DFT results

When the (100) surface of CaZn$_{3}$Ga (space group I4mm) (6.3 Å thick film) is calculated with HISS, the theoretical electronic band gap is 0.00 eV.
When LaZrPd$_{2}$Sb$_{2}$ (space group P$\bar{3}$m1) is calculated with HSE12, the theoretical electronic band gap is 0.00 eV.
When the (100) surface of Rb4IrO4 (space group I4/m) (12.2 Å film) is calculated with PBEsol (remark: not the ground state; doubtful: the gap is so narrow that the bands may be crossed or inverted), the theoretical electronic band gap is 0.02 eV.
When Fe$_{2}$Si$_{7}$GeAs$_{3}$P$_{5}$ (space group P1) is calculated with r²SCAN+rVV10, the theoretical electronic band gap is 1.23 eV.
We ran HSE03 on a (11$\bar{2}$0)-oriented film of PdNi (roughly 8 Å in thickness, outermost Pd sites occupied by Fe) and found that its theoretical electronic band gap is 0.00 eV.
When the (100) surface of GaAl$_{4}$N$_{5}$ (space group I$\bar{4}$) (7.0 Å thick film) is calculated with HSEsol, the theoretical electronic band gap is 1.59 eV.
When the (100) surface of LaCu$_{2}$ (space group I4$_{1}$/amd) (11.9 Å thick film) is calculated with PBEsol, the theoretical electronic band gap is 0.00 eV.
When Ti$_{5}$Ni$_{3}$ (space group Im$\bar{3}$m) is calculated with HSE06, the theoretical electronic band gap is 0.00 eV.
We ran LDA on the (110) surface of TiVCrMn (space group F$\bar{4}$3m) (4.1 Å thick film) and found that its theoretical electronic band gap is 0.00 eV.
We ran HSE06 on SrLaO$_{4}$ (space group Cm) and found that its theoretical electronic band gap is 0.00 eV.
We ran HISS on Ga$_{3}$Al$_{2}$P$_{3}$Sb$_{2}$ (space group Imm2) and found that its theoretical electronic band gap is 1.20 eV.
We ran TM on the (110) surface of RuNi$_{4}$Al$_{5}$ (space group C2/m) (7.7 Å thick film) and found that its theoretical electronic band gap is 0.00 eV.